- RaAs2O6 in P-31m, +1.6% uniaxial strain along [1-100]: DFT (PBEsol) V/N 14.2 Å³ per atom